{"compound": "rhombohedral Mg2TiSiO6", "space_group": "R3", "system": "under 6 GPa pressure", "method": "PBE", "lattice constant a [Å]": 4.918, "lattice constant c [Å]": 13.50, "density [g/cm³]": 3.884, "mean distance to the nearest neighbour [Å]": 1.856, "shortest distance from Ti to its first shell of neighbours [Å]": 1.886, "longest distance from Ti to its first shell of neighbours [Å]": 2.057}
{"compound": "orthorhombic MnFe3Ge8", "space_group": "C222", "system": "ε_[010] = -1%, uniaxial", "method": "LDA", "lattice constant a [Å]": 4.863, "lattice constant b [Å]": 8.056, "lattice constant c [Å]": 8.163, "density [g/cm³]": 8.344, "mean distance to the nearest neighbour [Å]": 2.463, "shortest distance from Ge to its first shell of neighbours [Å]": 2.471}
{"compound": "rhombohedral ordered Mg0.5Zn0.5TiO3", "space_group": "R3", "system": "+1% biaxial strain parallel to (0001)", "method": "PBE", "lattice constant a [Å]": 5.160, "lattice constant c [Å]": 13.96, "density [g/cm³]": 4.355, "mean distance to the nearest neighbour [Å]": 1.925, "shortest distance from Zn to its first shell of neighbours [Å]": 2.054, "longest distance from Zn to its first shell of neighbours [Å]": 2.281}
{"compound": "trigonal ordered Mg0.5Cd0.5S", "space_group": "P3m1", "system": "ε_[11-20] = -1%, uniaxial", "method": "PBEsol", "lattice constant a [Å]": 4.080, "lattice constant c [Å]": 6.595, "density [g/cm³]": 3.534, "mean distance to the nearest neighbour [Å]": 2.466, "shortest distance from Cd to its first shell of neighbours [Å]": 2.511, "longest distance from Cd to its first shell of neighbours [Å]": 2.525}